Simulation summary

hexagonal Ru4RhAg (P-6m2); PBEsol; K0: 267 GPa